Calculated properties

gaseous RuH(CO)3, name: tricarbonylhydridoruthenium | ωB97X-D3(BJ) | stockholder (Hirshfeld) charge on Ru: 0.23 e | stockholder (Hirshfeld) charge on H: -0.13 e | lowest Hirshfeld charge on any carbonyl ligand: -0.07 e | most positive carbonyl ligand charge (Hirshfeld): -0.02 e | Hirshfeld spin population on the Ru atom: 0.98 | Hirshfeld spin population on the H atom: 0.00
gaseous RuO2(OH), name: hydroxodioxoruthenium | ωB97X-D3(BJ) | stockholder (Hirshfeld) charge on Ru: 0.75 e | Hirshfeld charge per terminal O on the central Ru atom: -0.29 e | Hirshfeld (stockholder) charge of coordinated OH: -0.17 e | Hirshfeld spin population on the Ru atom: 0.68 | spin population (Hirshfeld) of each terminal oxygen attached to the central ruthenium: 0.11 | spin population (Hirshfeld) of the hydroxido ligand: 0.11
gaseous RuMe2⁺, quartet, cation of: dimethylruthenium | ωB97X-D3(BJ) | stockholder (Hirshfeld) charge on Ru: 0.82 e | Hirshfeld partial charge on each Me ligand: 0.09 e | Hirshfeld spin population on the Ru atom: 2.73 | Hirshfeld spin density on each methyl ligand: 0.13
gaseous Ru(allyl)Cl(CO), name: (allyl)(carbonyl)chlororuthenium | ωB97X-D3(BJ) | stockholder (Hirshfeld) charge on Ru: 0.39 e | allyl Hirshfeld charge: -0.03 e | stockholder (Hirshfeld) charge on Cl: -0.30 e | q_Hirshfeld(CO): -0.06 e